Calculated properties

| Crystal | Symmetry | Functional | Magnetization M [μB/atom] |
|---|---|---|---|
| Ca2CuSe3 | P63/mcm | r²SCAN | 0.17 |
| Fe2AlO4 | Imma | r2SCAN+U | 0.00 |
| ScAs3Se6 | P-1 | r2SCAN+rVV10 | 0.00 |
| Li3VO4 | Pmn21 | r²SCAN | 0.00 |
| Br2Co2O5Sr3 | Cmce | r2SCAN+U+rVV10 | 0.00 |
| Zn2Sc2S5 | P21/c | r2SCAN+rVV10 | 0.00 |
| Mn2Ni | Pnma | r²SCAN | 0.00 |
| C2Ga2Mg | P-6 | r²SCAN | 0.00 |